{"formula": "Bi2S3", "case": "sheet, on the lattice of Bi2Se3", "xc": "PBEsol", "mean electron mass [electron masses]": 0.17}